- initially bare Ir(111), after adsorbing 3.9 I per nm², removal of one surface atom as IrI3(g), 0.76 nm² cell: rev-vdW-DF2//r2SCAN+rVV10 (remark: not checked against measurements; an upper bound) E_removal (easiest site found, any ligands from the surface) 9.23 eV